Computed values

Zr₂O in P312, trigonal by DFT (PBEsol) -> energy of formation -1.90 eV per atom